rev-vdW-DF2 run on the transition state for diffusion of S into the Si-terminated ZrSi2(021) surface, axes c < a < b, 1.6 S atoms/nm², between its most stable site on the surface and that up to 2.58 Å deep finished: largest displacement of a host atom = 1.10 Å, strain energy of the host lattice = 3.02 eV
rev-vdW-DF2 run on interstitial O in the Ru(0001) subsurface, the most weakly bound atom of an adsorbed layer of 15.7 O atoms/nm² (9 per cell), with the others left on the surface, most stable site 2.15 to 4.3 Å deep finished: largest displacement of a host atom (in the cell, from all its O atoms together) = 0.33 Å, strain energy of the host lattice (in the cell, from all its O atoms together) = 3.31 eV
rev-vdW-DF2 run on Cl incorporated interstitially just under the mixed Co–Si termination of CoSi(100), 1.3 Cl atoms/nm², most stable site 2.15 to 4.3 Å deep (remark: metastable, as a structure with a displaced host atom lies over 1 eV lower) finished: largest displacement of a host atom = 0.73 Å, strain energy of the host lattice = 4.57 eV
rev-vdW-DF2 run on atomic H on the Si-terminated MnP-type RhSi(011) surface, axes b < a < c, the most weakly bound atom of an adsorbed layer of 10.1 H atoms/nm² (8 per cell), with the others left on the surface, most stable site finished: largest displacement of a host atom (in the cell, from all its H atoms together) = 0.24 Å, strain energy of the host lattice (in the cell, from all its H atoms together) = 0.80 eV
rev-vdW-DF2 run on subsurface chlorine occupying an interstitial position in Si-terminated PtSi(011), axes b < a < c, 1.3 Cl atoms/nm², most stable site 2.37 to 4.73 Å deep (remark: metastable, as a structure with a displaced host atom lies lower) finished: largest displacement of a host atom = 1.06 Å, strain energy of the host lattice = 3.90 eV